compound	system	functional	remark	⁷¹Ga quadrupole coupling constant (C_Q) [MHz]
reduced-density amorphous InGaZnO<sub>4</sub> (ρ = 5.24 g cm⁻³)	Ga atom (bonded to 4 O at 1.82 to 1.88 Å) (the higher in coupling of 2 such), defect-free, melt-quenched sample 7	r2SCAN with semicore states	such values missed their lab check; a learned potential made the glass	17.6